{"formula": "Mn3GeC", "sg": "R-3m", "xc": "revTPSS", "density [g/cm³]": 7.59, "states at Fermi level [per eV per atom]": 0.51}
{"formula": "MgHgZn2S4", "sg": "I-42m, tetragonal", "xc": "r²SCAN", "density [g/cm³]": 4.62, "energy above competing phases [meV/atom]": 30, "cohesive energy [eV/atom]": 3.04}
{"formula": "Ti2NbSi", "sg": "P4_2/n, tetragonal", "xc": "r²SCAN", "density [g/cm³]": 5.43, "energy above competing phases [meV/atom]": 43, "cohesive energy [eV/atom]": 5.60, "states at Fermi level [per eV per atom]": 0.65}
{"formula": "Magnéli phase V4O7", "xc": "r²SCAN", "density [g/cm³]": 4.76, "energy above competing phases [meV/atom]": -4, "cohesive energy [eV/atom]": 6.18, "states at Fermi level [per eV per atom]": 0.33, "lab value": "cohesive energy = 6.0567 eV per atom (triclinic, 0 K)"}
{"formula": "LiMnO4·3H2O", "sg": "P6_3mc, hexagonal", "xc": "r²SCAN", "density [g/cm³]": 2.19, "energy above competing phases [meV/atom]": 46, "cohesive energy [eV/atom]": 3.82, "lab value": "density = 2.06 g/cm³"}
{"formula": "β-Ca3N2", "xc": "r²SCAN", "density [g/cm³]": 2.72, "energy above competing phases [meV/atom]": 17, "cohesive energy [eV/atom]": 4.10, "lab value": "Ca3N2 (cubic, Ia-3): density = 2.67 g/cm³ (298 K)"}
{"formula": "Pb3TiO5", "sg": "P2_1, monoclinic", "xc": "r2SCAN+rVV10", "density [g/cm³]": 8.02, "energy above competing phases [meV/atom]": 47, "cohesive energy [eV/atom]": 5.13}
{"formula": "Ca2Sn3O8", "sg": "C2/m", "xc": "r²SCAN", "density [g/cm³]": 5.20, "energy above competing phases [meV/atom]": 16, "cohesive energy [eV/atom]": 5.13}
{"formula": "LaMg2Ni", "sg": "Cmcm, orthorhombic", "xc": "r²SCAN", "density [g/cm³]": 4.58, "energy above competing phases [meV/atom]": -14, "cohesive energy [eV/atom]": 3.21, "states at Fermi level [per eV per atom]": 0.61}
{"formula": "CuSbSe", "sg": "Pnma, orthorhombic", "xc": "optB86b-vdW", "density [g/cm³]": 5.86, "energy above competing phases [meV/atom]": 56}
{"formula": "In4GeS3", "sg": "I4/mmm", "xc": "r²SCAN", "density [g/cm³]": 5.89, "energy above competing phases [meV/atom]": 102, "cohesive energy [eV/atom]": 3.23, "states at Fermi level [per eV per atom]": 0.24}
{"formula": "LaZn3Al", "sg": "I4mm, tetragonal", "xc": "r²SCAN", "density [g/cm³]": 6.10, "energy above competing phases [meV/atom]": 18, "cohesive energy [eV/atom]": 2.81, "states at Fermi level [per eV per atom]": 0.39}
{"formula": "InGa7As8", "sg": "F-43m, cubic", "xc": "r²SCAN", "density [g/cm³]": 5.32, "energy above competing phases [meV/atom]": 14, "cohesive energy [eV/atom]": 3.26}
{"formula": "Ti2V4O9", "sg": "P-3c1, trigonal", "xc": "r2SCAN+U", "density [g/cm³]": 4.77, "energy above competing phases [meV/atom]": -10}
{"formula": "MnZrO3", "sg": "R-3, rhombohedral", "xc": "r2SCAN+U", "density [g/cm³]": 5.23, "energy above competing phases [meV/atom]": 40}
{"formula": "Cu(IO3)2", "sg": "P2_1/m, monoclinic", "xc": "r2SCAN+U+rVV10", "density [g/cm³]": 5.42, "energy above competing phases [meV/atom]": -61, "lab value": "Cu(IO3)2 (monoclinic): density = 5.24 g/cm³"}
{"formula": "LiLa4NiO8", "sg": "Cmmm, orthorhombic", "xc": "r2SCAN+U", "density [g/cm³]": 6.85, "energy above competing phases [meV/atom]": -37}
{"formula": "CuZrTiS4", "sg": "Imma, orthorhombic", "xc": "PBEsol", "density [g/cm³]": 4.29, "states at Fermi level [per eV per atom]": 0.52}
{"formula": "face-centered cubic Al", "xc": "r²SCAN", "density [g/cm³]": 2.83, "cohesive energy [eV/atom]": 3.60, "states at Fermi level [per eV per atom]": 0.371, "lab value": "density = 2.7 g/cm³ (cast), cohesive energy = 3.25 eV per atom (enthalpy of atomization)"}
{"formula": "PbSnTe2", "sg": "R-3m, rhombohedral", "xc": "rev-vdW-DF2", "density [g/cm³]": 7.20, "energy above competing phases [meV/atom]": 5}
{"formula": "Nb3AlC2", "sg": "P6_3/mmc, hexagonal", "xc": "PBEsol", "density [g/cm³]": 6.91, "energy above competing phases [meV/atom]": -11, "states at Fermi level [per eV per atom]": 0.28}
{"formula": "Sc2GeSe", "sg": "I4_1/amd, tetragonal", "xc": "r²SCAN", "density [g/cm³]": 4.83, "energy above competing phases [meV/atom]": -5, "cohesive energy [eV/atom]": 5.05, "states at Fermi level [per eV per atom]": 0.14}
{"formula": "Ti2O(PO4)2·2H2O", "sg": "P-1, triclinic", "xc": "r²SCAN", "density [g/cm³]": 2.67, "energy above competing phases [meV/atom]": 0, "cohesive energy [eV/atom]": 5.28}
{"formula": "Hf2CS MAX phase", "sg": "P6_3/mmc, hexagonal", "xc": "r²SCAN", "density [g/cm³]": 11.21, "energy above competing phases [meV/atom]": -45, "cohesive energy [eV/atom]": 7.31, "states at Fermi level [per eV per atom]": 0.14}
{"formula": "Zr2Ni17", "sg": "P6_3/mmc, hexagonal", "xc": "r²SCAN", "density [g/cm³]": 8.80, "energy above competing phases [meV/atom]": 39, "cohesive energy [eV/atom]": 4.91, "states at Fermi level [per eV per atom]": 0.973}
{"formula": "Dy2CuGe4O12", "sg": "P-1, triclinic", "xc": "r²SCAN", "density [g/cm³]": 5.78, "energy above competing phases [meV/atom]": 24}
{"formula": "Li6Sn2O7", "sg": "P-1, triclinic", "xc": "r²SCAN", "density [g/cm³]": 4.23, "energy above competing phases [meV/atom]": 11, "cohesive energy [eV/atom]": 4.41}
{"formula": "Mn5Ti(PO4)6", "sg": "P1, triclinic", "xc": "r2SCAN+U", "density [g/cm³]": 3.38, "energy above competing phases [meV/atom]": 37}
{"formula": "AgIr(SO4)2", "sg": "C2/m, monoclinic", "xc": "r2SCAN+rVV10", "density [g/cm³]": 5.59, "energy above competing phases [meV/atom]": -4, "cohesive energy [eV/atom]": 4.42}
{"formula": "Al2SeS2", "sg": "I4_1md, tetragonal", "xc": "r2SCAN+rVV10", "density [g/cm³]": 2.73, "energy above competing phases [meV/atom]": 18, "cohesive energy [eV/atom]": 4.42}
{"formula": "C13H9N5Cl2", "sg": "P-1, triclinic", "xc": "r2SCAN+D4", "density [g/cm³]": 1.60, "energy above competing phases [meV/atom]": 359}
{"formula": "Cs4SiS4", "sg": "P4_2/nmc, tetragonal", "xc": "r²SCAN", "density [g/cm³]": 3.52, "energy above competing phases [meV/atom]": 17, "cohesive energy [eV/atom]": 3.50}